Computed values

compound  space group  case  functional  remark  result
freestanding (101)-oriented monoclinic HfO2 (P21/c) thin film with a thickness of 8 cation layers  -  with 2 H2O taken up on each face per 41 Å² cell  r2SCAN on r2SCAN+rVV10 geometries  the same calculation in r2SCAN+rVV10 missed its lab check  surface energy (mean of both faces, relative to the crystal and free H2O at 0 K) 0.33 J m⁻²; reaction energy per H2O taken up by the bare film (negative if exothermic) -1.958 eV
freestanding (011)-oriented monoclinic ZrO2 (P21/c) thin film with a thickness of 8 cation layers  -  1×2 cell, bare  r2SCAN+rVV10  not checked against measurements  surface energy (mean of both faces) 1.80 J m⁻²; E_rel (reference: bulk monoclinic P21/c) 533.0 meV per cation; abs. face-to-face vacuum-level offset 0.00 eV
a free-standing (11-20) film of 10 cation layers cut from wurtzite (P63mc) GaN  -  with 1 HCl taken up on each face per 29 Å² cell  one-shot HSE06 on r2SCAN+rVV10 orbitals and geometries  not checked against measurements  surface energy (mean of both faces, relative to the crystal and free HCl at 0 K) 0.46 J m⁻²; 0 K formation energy E_form relative to wurtzite bulk (P63mc) and HCl(g) 81.7 meV per cation; reaction energy per HCl taken up by the bare film (negative if exothermic) -2.530 eV
a free-standing (100) film of 6 cation layers cut from brookite (Pbca) TiO2  -  indexed on a 9.2 × 5.4 × 5.1 Å cell, with 3 H2O taken up on each face per 28 Å² cell  r2SCAN on r2SCAN+rVV10 geometries  the same calculation in r2SCAN+rVV10 missed its lab check  surface energy (mean of both faces, relative to the crystal and free H2O at 0 K) -0.56 J m⁻²; reaction energy per H2O taken up by the bare film (negative if exothermic) -0.991 eV
orthorhombic ZrSi2 (100) surface  Cmcm, orthorhombic  axes: 3.7 × 14.8 × 3.7 Å  rev-vdW-DF2  not checked against measurements  surface energy 2.08 J m⁻²
a free-standing (001) film of 4 cation layers cut from polar orthorhombic (Pca21) Hf0.5Zr0.5O2  -  polar axis c, Hf and Zr in alternate planes, with 1 × (F⁻ added on the positive face and O replaced by F on the negative face) per 26 Å² cell  r2SCAN on r2SCAN+rVV10 geometries  not checked against measurements  surface energy (mean of both faces, relative to the crystal and free HF and H2O at 0 K) 1.04 J m⁻²; ΔE vs. bulk m-phase (P21/c) and free HF and H2O at 0 K 486.6 meV per cation; bulk energy of the parent phase with respect to monoclinic P21/c bulk 55.3 meV per cation; vacuum level step across the film (positive-polarization side minus negative-polarization side) -1.02 eV
tetragonal VAl3 (103) surface  I4/mmm, tetragonal  outer planes as cut: Al/Al/Al/V at depths of 0.0/0.6/1.1/1.7 Å, axes: 3.8 × 3.8 × 8.3 Å  optB88-vdW//rev-vdW-DF2  not checked against measurements  surface energy (at mid-range chemical potentials) 1.61 J m⁻²
a free-standing (10-10) film of 12 cation layers cut from α (corundum, R-3c) Al2O3  -  indexed on a 4.8 × 4.8 × 13.0 Å cell, with 3 × (O replaced by 2 F) on each face per 62 Å² cell  r2SCAN on r2SCAN+rVV10 geometries  not checked against measurements  surface energy (mean of both faces, relative to the crystal and free HF and H2O at 0 K) 0.39 J m⁻²; energy relative to the bulk α (corundum, R-3c) phase and free HF and H2O at 0 K 62.5 meV per cation; energy of the exchange reaction between the bare film and HF, evolving H2O, per O replaced by 2 F (negative if exothermic) -2.574 eV; abs. face-to-face vacuum-level offset 0.01 eV
orthorhombic PtSi (201) surface  Pnma, orthorhombic  outer planes as cut: Pt/Si/Pt/Si at depths of 0.0/0.1/0.3/0.6 Å, axes: 5.7 × 3.6 × 6.0 Å  r2SCAN+rVV10//rev-vdW-DF2  not checked against measurements  surface energy 1.76 J m⁻²
CoSi2 (553) surface  -  fluorite structure, unreconstructed, terrace ending in a whole Si-Co-Si layer, vicinal to (111), second lowest-energy edge termination in PBEsol at midway chemical potentials, whose least coordinated atom is Si with 4 neighbours, with 1 more Si atom per period than the crystal and its terraces would have  LDA on rescaled PBEsol geometries  not checked against measurements  surface energy (chemical potentials midway between the pure elements' limits) 2.16 J m⁻²
hexagonal Ru (10-15) surface  P6_3/mmc, hexagonal  outer planes as cut: Ru/Ru/Ru/Ru at depths of 0.0/0.1/0.8/0.9 Å  optB88-vdW//rev-vdW-DF2  not checked against measurements  surface energy 3.15 J m⁻²
β-Ga2O3(001) slab in vacuum (6 cation layers, bulk space group C2/m)  -  indexed on a 12.2 × 3.0 × 5.8 Å cell, at +2% biaxial strain, bare  r2SCAN on r2SCAN+rVV10 geometries  not checked against measurements  surface energy (mean of both faces, relative to the equally strained crystal) 1.48 J m⁻²; energy relative to the bulk β (C2/m) phase without strain 315.5 meV per cation; energy of the equally strained crystal that it was cut from relative to the bulk β (C2/m) phase without strain 17.5 meV per cation; abs. face-to-face vacuum-level offset 0.01 eV
Ni2Al3  P-3m1  (11-21) surface, outer planes as cut: Al/Ni/Al/Al at depths of 0.0/0.3/0.7/1.2 Å, axes: 4.0 × 4.0 × 4.9 Å  r2SCAN+rVV10//rev-vdW-DF2  not checked against measurements  surface energy (at mid-range chemical potentials) 2.23 J m⁻²
tetragonal CuAl2 (110) surface  I4/mcm, tetragonal  outer planes as cut: Cu2/Al/Al2/Al at depths of 0.0/0.8/2.1/3.5 Å, axes: 6.0 × 6.0 × 4.9 Å  optB88-vdW//rev-vdW-DF2  not checked against measurements  surface energy (at mid-range chemical potentials) 1.87 J m⁻²
(10-10) slab in vacuum with 6 cation layers cleaved from bulk wurtzite ZnO (space group P6_3mc)  -  2×1 cell, with 2 NH3 taken up on each face per 34 Å² cell  LDA on r2SCAN+rVV10 geometries  not checked against measurements  surface energy (mean of both faces, relative to the crystal and free NH3 at 0 K) -0.15 J m⁻²; 0 K formation energy E_form relative to wurtzite bulk (P63mc) and NH3(g) -26.8 meV per cation; reaction energy per NH3 taken up by the bare film (negative if exothermic) -1.349 eV
orthorhombic RhSi (100) surface  Pnma, orthorhombic  outer planes as cut: Si/Si/Rh/Rh at depths of 0.0/0.7/1.7/1.8 Å, axes: 5.6 × 3.1 × 6.4 Å  RPBE//rev-vdW-DF2  not checked against measurements  surface energy (at mid-range chemical potentials) 2.13 J m⁻²